rev-vdW-DF2 gives the reaction Cu(hfac)(vtms)* → Cu(CF3C(O)CC(CF3)O)(vtms)* + H* on Al/Cu-terminated θ-CuAl2(101) (hfac: hexafluoroacetylacetonate, vtms: vinyltrimethylsilane, SiC5H12) (remark: this method puts whole depositions too far uphill; a bond is so stretched that an adsorbate may be little more than its pieces) a ΔE_rxn (species adsorbed separately) of 0.15 eV.
rev-vdW-DF2//r2SCAN+rVV10 predicts that the reaction WCl5 → WCl4* + Cl* (dissociative adsorption) on bare α-Al2O3(0001) (calculated in a cell of 1.37 square nanometers) (remark: not checked against measurements) has a ΔE from reactants at infinite separation to product of -3.11 eV and an energy of reaction from the separated reactants to the product, minimized over the sites tried of -3.51 eV.
r2SCAN+rVV10//rev-vdW-DF2 gives BBr2(ads) → BBr(ads) + Br(ads) on the W(110) surface (remark: not checked against measurements) a ΔE_rxn (species adsorbed separately) of -1.28 eV.
rev-vdW-DF2 predicts that the reaction CH2* → CH* + H* on Si-terminated TaSi2(10-12) precovered with 15.7 Si per nm² (1.53 nm² cell) (remark: not checked against measurements; the surface itself rearranges; the layer rearranges into a higher form than its reference, and a lower one may exist; an adsorbed state may be short-lived; the layer has a lower arrangement that the search missed; the layer is metastable) has a ΔE_rxn (species adsorbed separately) of 0.27 eV.
r2SCAN+rVV10//rev-vdW-DF2 gives RuCl4(ads) → RuCl3(ads) + Cl(ads) over Si-precovered (14.4 per nm²) Ru/Si-terminated RuSi(110) of the CsCl type (0.97 nm² of surface per periodic cell) (remark: this method puts whole depositions too far uphill; the surface itself rearranges; the layer rearranges into a higher form than its reference, and a lower one may exist; an adsorbed state may be short-lived; may be bound too weakly, as this method favours another spin) a ΔE_rxn (species adsorbed separately) of -1.69 eV.
r2SCAN+rVV10 gives the etch step (*Si)2(*SiF)SiF + F2(g) → (*Si)2SiF2 + *SiF2 (F2 breaking the Si-Si dimer bond; doped with As; As in place of a subsurface Si, two bonds from the site) on Si(100)-(2×1), with one F on each dimer atom (1.18 nm² cell) (remark: not checked against measurements; a state is metallic, and so sensitive to the k-mesh; for very heavy doping, and the dopant's effect is uncertain by about 0.1 eV) an energy of the product state with respect to the non-interacting reactants of -8.42 eV.
rev-vdW-DF2 predicts that the reaction CH3Br* → CH3* + Br* on Mo/N-terminated β-Mo2N(001) (remark: not checked against measurements) has a ΔE_rxn (species adsorbed separately) of -2.00 eV.
HSE06-D3(BJ)//r2SCAN+rVV10 gives the etch step (*Ge)3GeH + Br(g) → (*Ge)3Ge• + HBr(g) (Br• taking H) on H-terminated Ge(111) (one H per surface Ge atom) (computational cell spanning 1.25 nm² in the surface plane) (remark: not checked against measurements; without the halogen atom's spin-orbit coupling) a reaction energy from separated reactants to separated products of -0.80 eV and a reaction energy ΔEr (free reactants to adsorbed products, desorption excluded) of -1.11 eV.
ωB97M-V//r2SCAN+rVV10 gives the ligand transfer Cl* + Si(CH3)3(NMe2) → NMe2* + SiCl(CH3)3, which hands NMe2 to a top Hf atom (originally bonded to 4 O and 3 Cl) on chlorinated monoclinic HfO2(-111) surface at a Cl coverage of 9.2 nm⁻² (simulation cell with a 1.31 nm² cross-section parallel to the surface) (remark: not checked against measurements; includes the strain of a crowded layer) a net reaction energy including product desorption, relative to the separated reactants, for the lowest-energy surface form found of 0.93 eV.
optB88-vdW//rev-vdW-DF2 predicts that the reaction CH2C* + O* → CHC* + OH* on the Rh(100) surface (remark: not checked against measurements) has a ΔE_rxn (species adsorbed separately) of -0.17 eV.
r2SCAN+rVV10//rev-vdW-DF2 predicts that the reaction IrO2* → IrO* + O* on Ir(100) (remark: this method puts whole depositions too far uphill) has a ΔE_rxn (species adsorbed separately) of -0.80 eV.
optB88-vdW//rev-vdW-DF2 gives SiH2Cl2* → SiH2Cl* + Cl* on Co-precovered, Si-terminated CoSi2(111) (5.4 Co/nm²) (1.12 nm² of surface per periodic cell) (remark: not checked against measurements; an adsorbed state may be short-lived; it may split as it lands) a ΔE_rxn (species adsorbed separately) of -0.26 eV.
optB88-vdW//rev-vdW-DF2 gives the dissociation of SiBr4* into SiBr3* and Br* on the Si-terminated Mo3Si(110) surface precovered with 11.8 Si atoms/nm² (1.35 nm² of surface per periodic cell) (remark: not checked against measurements; the surface itself rearranges) a ΔE_rxn (species adsorbed separately) of -0.95 eV.
RPBE//rev-vdW-DF2 gives the elementary step Si3H8(ads) + I(ads) → SiH3SiH2SiH2(ads) + HI(ads) on Si-terminated NbSi2(10-12) at a precoverage of 5.2 I nm⁻² (1.53 nm² of surface per periodic cell) (remark: not checked against measurements; an adsorbed state may be short-lived; the layer rearranges into a higher form than its reference, and a lower one may exist) a ΔE_rxn (species adsorbed separately) of 0.42 eV.
RPBE//rev-vdW-DF2 predicts that the elementary step SiBr2Cl2* → SiBr2Cl* + Cl* on the Si-terminated ZrSi2(021) surface, axes c < a < b (remark: not checked against measurements) has a ΔE_rxn (species adsorbed separately) of -1.22 eV.
rev-vdW-DF2 gives the adsorbed-state dissociation Hf(N(CH3)2)(NH2)* → Hf(NH2)* + N(CH3)2* on HfN(100) terminated by both Hf and N (remark: this method puts whole depositions too far uphill) a ΔE_rxn (species adsorbed separately) of 1.31 eV.